CaNi4Sn2 (space group I4/mcm), (101) surface, 5.4 Å film by HSE06 (remark: doubtful: it includes the strain energy of another functional's geometry) → surface energy γ 1.31 J m-2
SnGe4 (space group C2/m), neutral Ge vacancy (site 3 of 4), 30-atom cell by PBEsol (remark: doubtful: it relaxed to a cell whose proportions differ from the given one's by over 8%) → DOS near EF (about ±0.4 eV) 0.256 states/eV per atom
tetragonal Sr₈Ag (space group I4/mmm, tetragonal) by TM → DOS near EF (about ±0.2 eV) 1.147 states/eV per atom
monoclinic Ta₂CoSi₂ (space group C2/m, monoclinic) by optPBE-vdW → DOS near EF (about ±0.2 eV) 0.493 states/eV per atom
monoclinic WAlO₄ (space group C2/m, monoclinic), Pd substitutional on Al, 1/8 substitution by optB86b-vdW (remark: doubtful: it includes the strain energy of another functional's geometry) → substitution energy 7.35 eV
tetragonal Rb₂TeAt₆ (space group I4/m, tetragonal) by MS1 → CBM effective mass 0.37 m_0
stannite-type Cu₂ZnSnSe₄, Zr substitutional on Sn, 1/5 substitution by PBEsol → calculated electronic gap between occupied and empty levels 0.000 eV
LaAl4 (space group I4/mmm), neutral Al vacancy (5-fold site), 25-atom cell by LDA → DOS near EF (about ±0.4 eV) 0.469 states/eV per atom
rhombohedral MnCo₃ (space group R3̄m, rhombohedral), (0001) face, 9.9 Å thick film by PBEsol → average nearest-neighbor distance ⟨dNN⟩ 2.400 Å, slab thickness d between the centres of the outermost atoms 7.834 Å, minimum nearest-neighbour distance 2.398 Å
tetragonal Ag₃CuAl₂ (space group P4mm, tetragonal), (110) face, 4.3 Å thick film by PBEsol (remark: doubtful) → DOS near EF (about ±0.2 eV) 0.425 states/eV per atom
orthorhombic Sc₈P₄Se₃S (space group Fmm2, orthorhombic) by SG4 (remark: doubtful: it includes the strain energy of another functional's geometry) → mixing energy relative to Sc₂PSe and Sc₂PS in the Pmmn structure 3.429 meV atom⁻¹
Mg2CdSe3 (space group Cc), (010) surface, 12.7 Å film by HSE06 → electron affinity (EA) 3.66 eV
Nb14WZn (space group P4/mmm) by BEEF-vdW → DOS near EF (about ±0.4 eV) 1.096 states/eV per atom
tetragonal MgZnFe₂Pd₁₂ (space group I4/mmm, tetragonal) by r2SCAN → DOS near EF (about ±0.4 eV) 0.724 states/eV per atom, spin polarization near the Fermi level -20.15 %, largest single-site spin moment (m_max) 3.467 μB
orthorhombic VCr (space group Imma, orthorhombic), (110) face, 9.4 Å thick film by r2SCAN → average nearest-neighbor distance ⟨dNN⟩ 2.362 Å, slab thickness d between the centres of the outermost atoms 7.944 Å, minimum nearest-neighbour distance 2.278 Å
hexagonal Mg₁₄MnGa (space group P6̄m2, hexagonal) by PBEsol → DOS near EF (about ±0.4 eV) 0.453 states/eV per atom, spin polarization near the Fermi level -23.07 %, largest single-site spin moment (m_max) 3.842 μB
orthorhombic PbZrO₃ (space group Imma, orthorhombic), Y substitutional on Zr, 1/6 substitution by PET-OMAD-S (machine-learned potential) → substitution energy 1.51 eV
tetragonal Sr₂Ca₂Mg (space group I4/mmm, tetragonal) by HSE06 (remark: doubtful: it includes the strain energy of another functional's geometry) → formation energy -0.01 eV/atom
rhombohedral Ga₆N₅P (space group R3, rhombohedral) by PET-OMat-S+D3(BJ) (machine-learned potential) → bulk modulus B 146 GPa
CsCl-type PdCu, Pb substitutional on Pd, 1/16 substitution by PBEsol → substitution energy 0.06 eV
tetragonal HfSn₂GeO₈ (space group P4̄m2, tetragonal), neutral vacancy on the O sublattice (next to 1 Ge and 2 Sn), 24-site supercell, all Δμ = 0 relative to the elemental phases by HSE06 → energy of formation 4.18 eV
trigonal Ca₉Sn₃O₂ (space group P3̄m1, trigonal), neutral vacancy on the O sublattice, 28-site supercell, all Δμ = 0 relative to the elemental phases by SevenNet-0+D3(BJ) (machine-learned potential) → energy of formation 6.93 eV
RbTiSe₂, thin film exposing the (001) face, ~8 Å thick, indexed on the ordered crystal's axes, outermost Se replaced by Te by r2SCAN → calculated VBM–CBM gap 0.34 eV
orthorhombic Cd₆STe₅ (space group C222, orthorhombic), neutral vacancy on the Te sublattice (site 1 of 3), 24-site supercell, all Δμ = 0 relative to the elemental phases by SCAN (remark: doubtful: it includes the strain energy of another functional's geometry) → energy of formation 2.58 eV